{"formula": "AlHfO3F", "sg": "#7", "xc": "r2SCAN", "computed electronic band gap [eV]": 5.28}
{"formula": "SnGe6Si", "sg": "I-42m", "xc": "HSEsol", "computed electronic band gap [eV]": 0.53}
{"formula": "InAlO2", "sg": "#166", "xc": "HSE06", "computed electronic band gap [eV]": 0.00}
{"formula": "Cs2Ba2Ca3H8S2", "sg": "#139", "xc": "HSE06", "computed electronic band gap [eV]": 3.51}